First-principles data

rev-vdW-DF2 with HSE06 band edges predicts that substitutional Rh on the Al site in CuAu-ordered Ga₀.₅Al₀.₅As (chemically ordered alloy, elemental reservoirs (Δμi = 0 for all species)) (remark: not checked against measurements) has a defect formation enthalpy with the Fermi energy at midgap of 2.33 eV and a lowest-formation-energy charge state at midgap of 0.00 e.